compound  symmetry  system  method  remark  result
cubic RhAl  Pm3̄m  self-supporting film (orientation (110), thickness 1.05 nm), 5 atomic planes, ordered array of 8 N adatoms per nm² on the upper surface, at 300 K, current flow in the [001] direction  RPBE on rescaled r2SCAN geometries  not checked against measurements; functionals differ widely on its moments  Sharvin conductance per unit width 8.37 G₀/nm; area-normalized ballistic conductance 0.608 ×10¹⁵ S/m²; (G_bal/A)/(G_bal/A)_bulk 1.27; electrical conductivity normalized to the bulk value for the same constant relaxation time 0.890; ballistic conductance relative to the clean film along the same crystal direction 0.929
hexagonal WC  P6̄m2  self-supporting film (orientation (101̄0), thickness 1.26 nm), 10 atomic layers thick, inequivalent surfaces, C termination on top, current in the [0001] direction at 300 K  PBEsol on rescaled r2SCAN geometries  not checked against measurements; functionals differ widely on its moments  Sharvin conductance per unit width 10.6 G₀/nm; area-normalized ballistic conductance 0.656 ×10¹⁵ S/m²; (G_bal/A)/(G_bal/A)_bulk 2.68; electrical conductivity normalized to the bulk value for the same constant relaxation time 2.09
cubic Mo  Im3̄m  self-supporting film (orientation (110), thickness 0.89 nm), 4 ML, T = 300 K, I ∥ [001]  PBEsol on rescaled r2SCAN geometries  not checked against measurements  Sharvin conductance per unit width 20.4 G₀/nm; area-normalized ballistic conductance 1.78 ×10¹⁵ S/m²; (G_bal/A)/(G_bal/A)_bulk 1.36; electrical conductivity normalized to the bulk value for the same constant relaxation time 1.15
hexagonal NbSi₂  P6₂22  self-supporting film (orientation (0001), thickness 0.44 nm), 2 ML, T = 300 K, I ∥ [112̄0]  PBEsol on rescaled r2SCAN geometries  not checked against measurements  Sharvin conductance per unit width 3.68 G₀/nm; area-normalized ballistic conductance 0.653 ×10¹⁵ S/m²; (G_bal/A)/(G_bal/A)_bulk 1.81; electrical conductivity normalized to the bulk value for the same constant relaxation time 2.32
hexagonal MoP  P6̄m2  self-supporting film (orientation (0001), thickness 0.48 nm), 3-atomic-layer slab, Mo termination on both surfaces, 300 K, current ∥ [112̄0]  PBEsol on rescaled r2SCAN geometries  not checked against measurements  Sharvin conductance per unit width 7.72 G₀/nm; area-normalized ballistic conductance 1.26 ×10¹⁵ S/m²; (G_bal/A)/(G_bal/A)_bulk 2.01; electrical conductivity normalized to the bulk value for the same constant relaxation time 1.59
cubic NiAl  Pm3̄m  self-supporting film (orientation (100), thickness 1.29 nm), 9 atomic layers, Al-terminated on both sides, ordered N adlayer of 6.1 atoms/nm² on the top surface, T = 300 K, transport along [011]  RPBE on rescaled r2SCAN geometries  not checked against measurements  Sharvin conductance per unit width 14.2 G₀/nm; area-normalized ballistic conductance 0.838 ×10¹⁵ S/m²; (G_bal/A)/(G_bal/A)_bulk 0.841; electrical conductivity normalized to the bulk value for the same constant relaxation time 0.706; ballistic conductance relative to the clean film along the same crystal direction 0.870
orthorhombic RhSi  Pnma  self-supporting film (orientation (010), thickness 0.31 nm), 2 ML, T = 300 K, I ∥ [100]  PBEsol on rescaled r2SCAN geometries  not checked against measurements; very sensitive to the Fermi level  Sharvin conductance per unit width with EF shifted by -0.2 eV 2.67 G₀/nm; Sharvin conductance per unit width with EF shifted by -0.1 eV 2.57 G₀/nm; Sharvin conductance per unit width with EF shifted by +0.1 eV 1.64 G₀/nm; Sharvin conductance per unit width with EF shifted by +0.2 eV 2.20 G₀/nm
cubic Cu  Fm3̄m  self-supporting film (orientation (110), thickness 3.03 nm), 24 ML, T = 300 K, I ∥ [11̄0]  RPBE on rescaled r2SCAN geometries  not checked against measurements  Sharvin conductance per unit width 44.0 G₀/nm; area-normalized ballistic conductance 1.09 ×10¹⁵ S/m²; (G_bal/A)/(G_bal/A)_bulk 0.979; electrical conductivity normalized to the bulk value for the same constant relaxation time 0.931
orthorhombic NiSi  Pnma  self-supporting film (orientation (010), thickness 1.17 nm), 7 atomic planes, ordered array of 3.5 F adatoms per nm² on the upper surface, at 300 K, current flow in the [001] direction  RPBE on rescaled r2SCAN geometries  not checked against measurements  Sharvin conductance per unit width with EF shifted by -0.2 eV 5.78 G₀/nm; Sharvin conductance per unit width with EF shifted by -0.1 eV 5.98 G₀/nm; Sharvin conductance per unit width with EF shifted by +0.1 eV 6.14 G₀/nm; Sharvin conductance per unit width with EF shifted by +0.2 eV 5.28 G₀/nm
tetragonal TiAl  P4/mmm  self-supporting film (orientation (001), thickness 0.61 nm), indices of the four-atom cell, 3 atomic layers, both faces Al-terminated, 300 K, current along [100]  RPBE on rescaled r2SCAN geometries  not checked against measurements  Sharvin conductance per unit width 2.89 G₀/nm; area-normalized ballistic conductance 0.364 ×10¹⁵ S/m²; (G_bal/A)/(G_bal/A)_bulk 0.428; electrical conductivity normalized to the bulk value for the same constant relaxation time 0.391
NiSi2  Fm-3m  free-standing 1.24 nm thick (111) film, 12 atomic layers, both faces Si-terminated and cut 0.78 Å above the next Ni layer, 300 K, current along [1-21]  r2SCAN meta-GGA  not checked against measurements  Sharvin conductance per unit width 7.86 G₀/nm; area-normalized ballistic conductance 0.490 ×10¹⁵ S/m²; (G_bal/A)/(G_bal/A)_bulk 0.857; electrical conductivity normalized to the bulk value for the same constant relaxation time 0.859
cubic Rh  Fm3̄m  self-supporting film (orientation (110), thickness 1.35 nm), 10 ML, T = 300 K, I ∥ [11̄0]  RPBE on rescaled r2SCAN geometries  not checked against measurements; functionals differ widely on its moments  Sharvin conductance per unit width 28.5 G₀/nm; area-normalized ballistic conductance 1.62 ×10¹⁵ S/m²; (G_bal/A)/(G_bal/A)_bulk 0.716; electrical conductivity normalized to the bulk value for the same constant relaxation time 0.543
cubic Ag  Fm3̄m  self-supporting film (orientation (110), thickness 1.16 nm), 8 ML, T = 300 K, I ∥ [001]  PBEsol + non-self-consistent spin-orbit coupling on rescaled r2SCAN geometries  not checked against measurements  Sharvin conductance per unit width with EF shifted by -0.2 eV 11.4 G₀/nm; Sharvin conductance per unit width with EF shifted by -0.1 eV 11.4 G₀/nm; Sharvin conductance per unit width with EF shifted by +0.1 eV 11.2 G₀/nm; Sharvin conductance per unit width with EF shifted by +0.2 eV 11.4 G₀/nm
cubic Pt  Fm3̄m  self-supporting film (orientation (111), thickness 2.26 nm), 10 ML, T = 300 K, I ∥ [12̄1]  r2SCAN on rescaled PBEsol geometries  not checked against measurements  Sharvin conductance per unit width 52.1 G₀/nm; area-normalized ballistic conductance 1.77 ×10¹⁵ S/m²; (G_bal/A)/(G_bal/A)_bulk 0.860; electrical conductivity normalized to the bulk value for the same constant relaxation time 0.730
cubic IrAl  Pm3̄m  self-supporting film (orientation (110), thickness 0.64 nm), 3 atomic planes, ordered array of 7.9 F adatoms per nm² on the upper surface, at 300 K, current flow in the [001] direction  PBEsol on rescaled r2SCAN geometries  not checked against measurements  Sharvin conductance per unit width with EF shifted by -0.2 eV 7.06 G₀/nm; Sharvin conductance per unit width with EF shifted by -0.1 eV 7.39 G₀/nm; Sharvin conductance per unit width with EF shifted by +0.1 eV 6.54 G₀/nm; Sharvin conductance per unit width with EF shifted by +0.2 eV 6.34 G₀/nm
cubic RuAl  Pm3̄m  self-supporting film (orientation (111), thickness 0.78 nm), 9 atomic layers, Al-terminated on both sides, ordered F adlayer of 6.5 atoms/nm² on the top surface, T = 300 K, transport along [12̄1]  RPBE on rescaled r2SCAN geometries  not checked against measurements  Sharvin conductance per unit width 5.98 G₀/nm; area-normalized ballistic conductance 0.590 ×10¹⁵ S/m²; (G_bal/A)/(G_bal/A)_bulk 0.443; electrical conductivity normalized to the bulk value for the same constant relaxation time 0.264; ballistic conductance relative to the clean film along the same crystal direction 1.14
tetragonal WSi₂  I4/mmm  self-supporting film (orientation (110), thickness 1.82 nm), 8 ML, T = 300 K, I ∥ [11̄1̄]  RPBE on rescaled r2SCAN geometries  not checked against measurements  Sharvin conductance per unit width with EF shifted by -0.2 eV 10.1 G₀/nm; Sharvin conductance per unit width with EF shifted by -0.1 eV 9.23 G₀/nm; Sharvin conductance per unit width with EF shifted by +0.1 eV 7.84 G₀/nm; Sharvin conductance per unit width with EF shifted by +0.2 eV 6.94 G₀/nm
Al3Sc  Pm-3m  free-standing 3.03 nm thick (110) film, 21 atomic layers, both faces Al-terminated, 300 K, current along [1-10]  r2SCAN meta-GGA  not checked against measurements  Sharvin conductance per unit width 17.9 G₀/nm; area-normalized ballistic conductance 0.457 ×10¹⁵ S/m²; (G_bal/A)/(G_bal/A)_bulk 0.799; electrical conductivity normalized to the bulk value for the same constant relaxation time 0.587
tetragonal NbAs  I4₁md  self-supporting film (orientation (001), thickness 1.77 nm), asymmetric slab of 12 atomic layers, Nb-terminated top surface, 300 K, transport along the higher-conductivity in-plane <100> direction  PBEsol on rescaled r2SCAN geometries  not checked against measurements  Sharvin conductance per unit width 7.64 G₀/nm; area-normalized ballistic conductance 0.338 ×10¹⁵ S/m²; (G_bal/A)/(G_bal/A)_bulk 6.22; electrical conductivity normalized to the bulk value for the same constant relaxation time 3.96; majority-spin fraction of the ballistic conductance 50 %
CoSi2  Fm-3m  free-standing 3.1 nm thick (100) film, 23 atomic layers, both faces Si-terminated, 300 K, current along [011]  PBEsol on rescaled r2SCAN geometries  not checked against measurements  Sharvin conductance per unit width with EF shifted by -0.2 eV 35.2 G₀/nm; Sharvin conductance per unit width with EF shifted by -0.1 eV 33.0 G₀/nm; Sharvin conductance per unit width with EF shifted by +0.1 eV 30.0 G₀/nm; Sharvin conductance per unit width with EF shifted by +0.2 eV 27.3 G₀/nm
cubic Ir  Fm3̄m  self-supporting film (orientation (111), thickness 0.67 nm), 3 atomic planes, ordered array of 7.8 H adatoms per nm² on the upper surface, at 300 K, current flow in the [12̄1] direction  RPBE on rescaled r2SCAN geometries  not checked against measurements  Sharvin conductance per unit width 13.6 G₀/nm; area-normalized ballistic conductance 1.56 ×10¹⁵ S/m²; (G_bal/A)/(G_bal/A)_bulk 0.792; electrical conductivity normalized to the bulk value for the same constant relaxation time 0.637; ballistic conductance relative to the clean film along the same crystal direction 0.776
tetragonal Mo₂N  I4₁/amd  self-supporting film (orientation (001), thickness 0.4 nm), 6 atomic layers, 300 K, current along the less conductive in-plane <100> axis  RPBE on rescaled r2SCAN geometries  not checked against measurements  Sharvin conductance per unit width with EF shifted by -0.2 eV 1.77 G₀/nm; Sharvin conductance per unit width with EF shifted by -0.1 eV 1.36 G₀/nm; Sharvin conductance per unit width with EF shifted by +0.1 eV 2.36 G₀/nm; Sharvin conductance per unit width with EF shifted by +0.2 eV 2.47 G₀/nm
cubic W  Im3̄m  self-supporting film (orientation (100), thickness 0.48 nm), 3 ML, T = 300 K, I ∥ [011]  RPBE on rescaled r2SCAN geometries  not checked against measurements; functionals differ widely on its moments  Sharvin conductance per unit width with EF shifted by -0.2 eV 9.36 G₀/nm; Sharvin conductance per unit width with EF shifted by -0.1 eV 10.4 G₀/nm; Sharvin conductance per unit width with EF shifted by +0.1 eV 11.1 G₀/nm; Sharvin conductance per unit width with EF shifted by +0.2 eV 11.0 G₀/nm
tetragonal MoSi₂  I4/mmm  self-supporting film (orientation (110), thickness 0.45 nm), 2 ML, T = 300 K, I ∥ [11̄0]  RPBE on rescaled r2SCAN geometries  not checked against measurements  Sharvin conductance per unit width with EF shifted by -0.2 eV 4.66 G₀/nm; Sharvin conductance per unit width with EF shifted by -0.1 eV 4.82 G₀/nm; Sharvin conductance per unit width with EF shifted by +0.1 eV 3.94 G₀/nm; Sharvin conductance per unit width with EF shifted by +0.2 eV 3.80 G₀/nm
hexagonal Os  P6₃/mmc  self-supporting film (orientation (101̄0), thickness 1.19 nm), thickness 10 atomic layers, two Os-terminated surfaces, each cut 0.79 Å above the underlying layer, T = 300 K, I ∥ [12̄10]  r2SCAN meta-GGA  not checked against measurements; magnetic here, unlike the bulk, perhaps spuriously; functionals differ widely on its moments  Sharvin conductance per unit width with EF shifted by -0.2 eV 18.4 G₀/nm; Sharvin conductance per unit width with EF shifted by -0.1 eV 19.2 G₀/nm; Sharvin conductance per unit width with EF shifted by +0.1 eV 20.0 G₀/nm; Sharvin conductance per unit width with EF shifted by +0.2 eV 19.5 G₀/nm
Co  P63/mmc  free-standing 1.39 nm thick (0001) film, 7 atomic layers, 300 K, current along [11-20]  DFT (PBEsol)  not checked against measurements  Sharvin conductance per unit width with EF shifted by -0.2 eV 21.0 G₀/nm; Sharvin conductance per unit width with EF shifted by -0.1 eV 21.1 G₀/nm; Sharvin conductance per unit width with EF shifted by +0.1 eV 20.5 G₀/nm; Sharvin conductance per unit width with EF shifted by +0.2 eV 22.2 G₀/nm
cubic Nb  Im3̄m  self-supporting film (orientation (110), thickness 1.88 nm), 8 ML, T = 300 K, I ∥ [11̄1̄]  PBEsol on rescaled r2SCAN geometries  not checked against measurements  Sharvin conductance per unit width 34.5 G₀/nm; area-normalized ballistic conductance 1.44 ×10¹⁵ S/m²; (G_bal/A)/(G_bal/A)_bulk 0.751; electrical conductivity normalized to the bulk value for the same constant relaxation time 0.624
Ru  P63/mmc  free-standing 2.35 nm thick (0001) film, 11 atomic layers, 300 K, current along [1-100]  RPBE on rescaled r2SCAN geometries  not checked against measurements  Sharvin conductance per unit width 44.6 G₀/nm; area-normalized ballistic conductance 1.46 ×10¹⁵ S/m²; (G_bal/A)/(G_bal/A)_bulk 1.06; electrical conductivity normalized to the bulk value for the same constant relaxation time 0.924
PtAl  P213  free-standing 1.72 nm thick (110) film, 30 atomic layers, both faces Al-terminated and cut 0.65 Å above the next Al/Pt layer, 300 K, current along [001]  r2SCAN meta-GGA  not checked against measurements  Sharvin conductance per unit width 7.16 G₀/nm; area-normalized ballistic conductance 0.322 ×10¹⁵ S/m²; (G_bal/A)/(G_bal/A)_bulk 1.59; electrical conductivity normalized to the bulk value for the same constant relaxation time 1.08
CuAl2  I4/mcm  free-standing 0.99 nm thick (110) film, 9 atomic layers, both faces Al-terminated and cut 1.35 Å above the next Al layer, with 4.9 N atoms/nm² adsorbed in an ordered layer on the top face, 300 K, current along [001]  PBEsol on rescaled r2SCAN geometries  not checked against measurements  Sharvin conductance per unit width 6.64 G₀/nm; area-normalized ballistic conductance 0.519 ×10¹⁵ S/m²; (G_bal/A)/(G_bal/A)_bulk 0.454; electrical conductivity normalized to the bulk value for the same constant relaxation time 0.233; ballistic conductance relative to the clean film along the same crystal direction 0.560
orthorhombic TiSi₂  Cmcm  self-supporting film (orientation (010), thickness 0.9 nm), 6-atomic-layer slab, both surfaces Si-terminated, unrelaxed spacing of 1.99 Å to the subsurface Ti layer, T = 300 K, transport along [001]  PBEsol on rescaled r2SCAN geometries  not checked against measurements  Sharvin conductance per unit width with EF shifted by -0.2 eV 10.7 G₀/nm; Sharvin conductance per unit width with EF shifted by -0.1 eV 11.0 G₀/nm; Sharvin conductance per unit width with EF shifted by +0.1 eV 7.91 G₀/nm; Sharvin conductance per unit width with EF shifted by +0.2 eV 7.19 G₀/nm
Au  Fm-3m  free-standing 3.06 nm thick (110) film, 21 atomic layers, 300 K, current along [1-10]  PBEsol + non-self-consistent spin-orbit coupling on rescaled r2SCAN geometries  not checked against measurements  Sharvin conductance per unit width 35.7 G₀/nm; area-normalized ballistic conductance 0.912 ×10¹⁵ S/m²; (G_bal/A)/(G_bal/A)_bulk 0.995; electrical conductivity normalized to the bulk value for the same constant relaxation time 0.919